formula  space group  theory  remark  result
GaAl4B3N8  P3m1  GW (G₀W₀@r2SCAN)  -  computed direct gap Eg,dir 2.852 eV
CuAlF6  P3  DFT-r2SCAN  doubtful  energy relative to the ordered R-3 structure 33.51 meV per atom
MoPt5Cu4  P4/mmm  DFT-PBEsol  -  formation energy per atom -0.19 eV/atom
HfVW2N2  Amm2  MACE-MPA-0 (machine-learned potential)  without LO-TO splitting  maximum zone-center phonon frequency (no LO-TO splitting) 544 1/cm
Pb2FeTaO6  Pmm2  HSEsol  not the ground state  net spin moment 0.50 Bohr magnetons per atom
Sc4BiSe3  Fmmm  DFT-PBEsol  -  average DOS within approximately ±0.4 eV of the Fermi level 0.566 states/eV per atom
TiWRu3Co3  P-4m2  DFT-r2SCAN  -  lattice parameter along the a axis 3.711 angstrom; lattice parameter c 7.389 angstrom; theoretical density 11.62 g/cc; ⟨dNN⟩ 2.577 angstrom; distance from titanium to the closest atom in its first coordination shell 2.624 angstrom; longest center-to-vertex distance in the Ti coordination polyhedron 2.685 angstrom
In2Al2PSb3  P-4m2  N12  -  formation energy per atom -0.04 eV/atom